Simulation summary

Calculations on ordered Zr0.5Ti0.5Te2 in P2/m with r²SCAN+rVV10 yield a net magnetic moment of 0.0 μB/atom.
Calculations on MnAs2 in I212121 with r²SCAN yield a net magnetic moment of 0.0 μB/atom.
Calculations on pyrite-type magnesium ditelluride in Pa-3 with r²SCAN+rVV10 yield a net magnetic moment of 0.0 μB/atom.
Calculations on K3OI in Pm-3m with r²SCAN yield a net magnetic moment of 0.0 μB/atom.
Calculations on Ti6GaSbH2 in I4/mmm with r²SCAN yield a net magnetic moment of 0.0 μB/atom.
Calculations on Ca3Sc2S5 in P6_3/mmc with r²SCAN+rVV10 yield a net magnetic moment of 0.0 μB/atom.
With r²SCAN, we obtain for TlPb6BiNiSi6O21 in R-3 (remark: the magnetic order is undecided) a net magnetic moment of 0.1 μB/atom.
With r²SCAN+U+rVV10, we obtain for RbMnZrF7 in C2/m (remark: the magnetic order is undecided) a net magnetic moment of 0.0 μB/atom.